Computed values

unsupported ultrathin film of rutile-phase TiO2 (P42/mnm) consisting of 2 cation planes parallel to (100), bare
functional: r²SCAN+rVV10
remark: not checked against measurements; the film left that phase as it relaxed, and what it became depends on the search
interlayer separation Δz between cation planes 1 and 2 (plane 1 at the surface, two-face average): 1.981 angstrom